| compound | space group | theory | remark | energy relative to the ordered Pm-3 structure [meV per atom] |
|---|---|---|---|---|
| trigonal Cr₆SnSi | P3 | HSEsol | doubtful: it includes the strain energy of another functional's geometry | -15.50 |